Calculated properties

LaAlSn₂ [#164] by PET-MAD-S 1.6 (machine-learned potential) → elastic stiffness coefficient c44 22.29 GPa, Poisson's ratio (Voigt–Reuss–Hill average) 0.349, vL (polycrystal) 3.808 km s⁻¹, shear sound speed (polycrystalline) 1.835 km s⁻¹, θD from elastic constants 201.9 K
BaZn2Al [R-3m] by PET-MAD-S 1.6 (machine-learned potential) → elastic stiffness coefficient c44 18.37 GPa, Poisson's ratio (Voigt–Reuss–Hill average) 0.270, vL (polycrystal) 3.945 km s⁻¹, shear sound speed (polycrystalline) 2.214 km s⁻¹, θD from elastic constants 250.1 K
NbTi3Sb2P2 [P3m1] by PET-OMat-S (machine-learned potential) → elastic stiffness coefficient c44 102.6 GPa, Poisson's ratio (Voigt–Reuss–Hill average) 0.267, vL (polycrystal) 5.784 km s⁻¹, shear sound speed (polycrystalline) 3.259 km s⁻¹, θD from elastic constants 409.1 K
RbLi2SbBr6 [R-3] by PET-MAD-S 1.6 (machine-learned potential) → elastic stiffness coefficient c44 4.56 GPa, Poisson's ratio (Voigt–Reuss–Hill average) 0.291, vL (polycrystal) 2.569 km s⁻¹, shear sound speed (polycrystalline) 1.394 km s⁻¹, θD from elastic constants 142.4 K
Cd₄SnTe₅ [#139] by MACE-MPA-0 (machine-learned potential) → elastic stiffness coefficient c44 16.27 GPa, Poisson's ratio (Voigt–Reuss–Hill average) 0.301, vL (polycrystal) 3.153 km s⁻¹, shear sound speed (polycrystalline) 1.681 km s⁻¹, θD from elastic constants 180.7 K
Be2PbS3 [P-3m1] by PET-MAD-S 1.6 (machine-learned potential) → elastic stiffness coefficient c44 34.29 GPa, Poisson's ratio (Voigt–Reuss–Hill average) 0.351, vL (polycrystal) 4.933 km s⁻¹, shear sound speed (polycrystalline) 2.364 km s⁻¹, θD from elastic constants 311.8 K
CsLi₂Sb [#166] by PET-MAD-S 1.6 (machine-learned potential) → elastic stiffness coefficient c44 4.69 GPa, Poisson's ratio (Voigt–Reuss–Hill average) 0.216, vL (polycrystal) 3.131 km s⁻¹, shear sound speed (polycrystalline) 1.884 km s⁻¹, θD from elastic constants 194.6 K
Ba2FeGa [R3m] by MACE-MPA-0 (machine-learned potential) → elastic stiffness coefficient c44 5.03 GPa, ω_max(Γ) of the simulation cell 166.9 cm^-1, Poisson's ratio (Voigt–Reuss–Hill average) 0.287, vL (polycrystal) 2.550 km s⁻¹, shear sound speed (polycrystalline) 1.393 km s⁻¹, θD from elastic constants 135.4 K
SrPdIrGe₂ [#119] by PET-OMat-S (machine-learned potential) → elastic stiffness coefficient c44 47.62 GPa, Poisson's ratio (Voigt–Reuss–Hill average) 0.349, vL (polycrystal) 3.406 km s⁻¹, shear sound speed (polycrystalline) 1.640 km s⁻¹, θD from elastic constants 202.2 K
Zr₂AuC [#194] by PET-OMAD-S (machine-learned potential) → elastic stiffness coefficient c44 39.49 GPa, Poisson's ratio (Voigt–Reuss–Hill average) 0.340, vL (polycrystal) 4.530 km s⁻¹, shear sound speed (polycrystalline) 2.229 km s⁻¹, θD from elastic constants 292.4 K
HfTaAg [#129] by PET-OMAD-S (machine-learned potential) → elastic stiffness coefficient c44 68.77 GPa, Poisson's ratio (Voigt–Reuss–Hill average) 0.331, vL (polycrystal) 3.795 km s⁻¹, shear sound speed (polycrystalline) 1.908 km s⁻¹, θD from elastic constants 241.3 K
NbNiCuIn [#216] by HSE06 → elastic stiffness coefficient c44 92.88 GPa, Poisson's ratio (Voigt–Reuss–Hill average) 0.337, vL (polycrystal) 5.154 km s⁻¹, shear sound speed (polycrystalline) 2.557 km s⁻¹, θD from elastic constants 347.6 K
Cs₂NaRhCl₆ [#164] by PET-OMAD-S (machine-learned potential) → elastic stiffness coefficient c44 2.31 GPa, Poisson's ratio (Voigt–Reuss–Hill average) 0.256, vL (polycrystal) 2.144 km s⁻¹, shear sound speed (polycrystalline) 1.228 km s⁻¹, θD from elastic constants 131.5 K
Ga₂Al₃P₃N₂ [#160] by SevenNet-l3i5 (machine-learned potential) → elastic stiffness coefficient c44 41.48 GPa, Poisson's ratio (Voigt–Reuss–Hill average) 0.308, Vickers hardness (empirical model) 6.111 GPa, vL (polycrystal) 6.533 km s⁻¹, shear sound speed (polycrystalline) 3.444 km s⁻¹, θD from elastic constants 449.3 K
TaTi₂N₃ [#186] by MACE-MPA-0 (machine-learned potential) → elastic stiffness coefficient c44 64.74 GPa, Poisson's ratio (Voigt–Reuss–Hill average) 0.387, vL (polycrystal) 6.397 km s⁻¹, shear sound speed (polycrystalline) 2.749 km s⁻¹, θD from elastic constants 403.2 K
BaPdSiGe2 [I4mm] by PET-OMat-S (machine-learned potential) → elastic stiffness coefficient c44 44.81 GPa, Poisson's ratio (Voigt–Reuss–Hill average) 0.283, vL (polycrystal) 4.190 km s⁻¹, shear sound speed (polycrystalline) 2.304 km s⁻¹, θD from elastic constants 274.6 K
Sc₂ZrGaC [#123] by MACE-MPA-0 (machine-learned potential) → elastic stiffness coefficient c44 83.88 GPa, Poisson's ratio (Voigt–Reuss–Hill average) 0.190, vL (polycrystal) 6.768 km s⁻¹, shear sound speed (polycrystalline) 4.186 km s⁻¹, θD from elastic constants 525.3 K
MgY₂Ag [#225] by HSE06 → elastic stiffness coefficient c44 35.32 GPa, Poisson's ratio (Voigt–Reuss–Hill average) 0.290, vL (polycrystal) 4.169 km s⁻¹, shear sound speed (polycrystalline) 2.269 km s⁻¹, θD from elastic constants 254.5 K
NaBC [#187] by PET-OMAD-S (machine-learned potential) → elastic stiffness coefficient c44 37.04 GPa, Poisson's ratio (Voigt–Reuss–Hill average) 0.297, vL (polycrystal) 10.83 km s⁻¹, shear sound speed (polycrystalline) 5.815 km s⁻¹, θD from elastic constants 913.6 K
Zr₄C₂TeSe [#187] by MACE-MPA-0 (machine-learned potential) → elastic stiffness coefficient c44 96.67 GPa, Poisson's ratio (Voigt–Reuss–Hill average) 0.258, vL (polycrystal) 6.112 km s⁻¹, shear sound speed (polycrystalline) 3.489 km s⁻¹, θD from elastic constants 445.7 K
CsLaMo₂O₈ [#164] by PBEsol → elastic stiffness coefficient c44 8.51 GPa, Poisson's ratio (Voigt–Reuss–Hill average) 0.295, vL (polycrystal) 2.992 km s⁻¹, shear sound speed (polycrystalline) 1.613 km s⁻¹, θD from elastic constants 190.0 K
CuTl3P2Te2 [P-4m2] by PBEsol → elastic stiffness coefficient c44 27.64 GPa, Poisson's ratio (Voigt–Reuss–Hill average) 0.326, vL (polycrystal) 3.257 km s⁻¹, shear sound speed (polycrystalline) 1.657 km s⁻¹, θD from elastic constants 180.1 K
RhCo₃Al₄ [#123] by PET-OMat-S (machine-learned potential) → elastic stiffness coefficient c44 127.9 GPa, Poisson's ratio (Voigt–Reuss–Hill average) 0.266, vL (polycrystal) 6.814 km s⁻¹, shear sound speed (polycrystalline) 3.845 km s⁻¹, θD from elastic constants 554.7 K
CeNiAs [#194] by SevenNet-0 (machine-learned potential) → elastic stiffness coefficient c44 33.97 GPa, Poisson's ratio (Voigt–Reuss–Hill average) 0.381, vL (polycrystal) 4.222 km s⁻¹, shear sound speed (polycrystalline) 1.851 km s⁻¹, θD from elastic constants 231.7 K
CsZnTlCl₄ [#107] by PET-MAD-S 1.6 (machine-learned potential) → elastic stiffness coefficient c44 2.26 GPa, Poisson's ratio (Voigt–Reuss–Hill average) 0.325
V₅Fe [#123] by MACE-MPA-0 (machine-learned potential) → elastic stiffness coefficient c44 63.68 GPa, Poisson's ratio (Voigt–Reuss–Hill average) 0.346, vL (polycrystal) 6.647 km s⁻¹, shear sound speed (polycrystalline) 3.226 km s⁻¹, θD from elastic constants 460.1 K
In₂GaBi₃ [#119] by PET-OMat-S (machine-learned potential) → elastic stiffness coefficient c44 20.63 GPa, Poisson's ratio (Voigt–Reuss–Hill average) 0.300, vL (polycrystal) 2.793 km s⁻¹, shear sound speed (polycrystalline) 1.492 km s⁻¹, θD from elastic constants 147.3 K
Fe₂Al₃ [#164] by PET-OMat-S (machine-learned potential) (remark: not the ground state) → elastic stiffness coefficient c44 51.64 GPa, Poisson's ratio (Voigt–Reuss–Hill average) 0.272, vL (polycrystal) 5.715 km s⁻¹, shear sound speed (polycrystalline) 3.200 km s⁻¹, θD from elastic constants 437.0 K
CrMoPd8 [P4/m] by PET-OMat-S (machine-learned potential) (remark: not the ground state) → elastic stiffness coefficient c44 101.6 GPa, Poisson's ratio (Voigt–Reuss–Hill average) 0.311, vL (polycrystal) 4.836 km s⁻¹, shear sound speed (polycrystalline) 2.535 km s⁻¹, θD from elastic constants 341.7 K
Cs₂RbSbF₆ [#146] by PBEsol → elastic stiffness coefficient c44 8.46 GPa, ω_max(Γ) of the simulation cell 438.7 cm^-1, excess enthalpy over a mechanical mixture of R3 Rb₃SbF₆ and R3 Cs₃SbF₆ -4.919 meV/atom, Poisson's ratio (Voigt–Reuss–Hill average) 0.350, vL (polycrystal) 2.691 km s⁻¹, shear sound speed (polycrystalline) 1.294 km s⁻¹
Ta4Ti3 [P6/mmm] by SevenNet-l3i5 (machine-learned potential) → elastic stiffness coefficient c44 37.22 GPa, Poisson's ratio (Voigt–Reuss–Hill average) 0.410, vL (polycrystal) 4.289 km s⁻¹, shear sound speed (polycrystalline) 1.673 km s⁻¹, θD from elastic constants 216.4 K
InGa₃Te₃Se [#156] by PET-OMat-S+D3(BJ) (machine-learned potential) → elastic stiffness coefficient c44 10.35 GPa, Poisson's ratio (Voigt–Reuss–Hill average) 0.254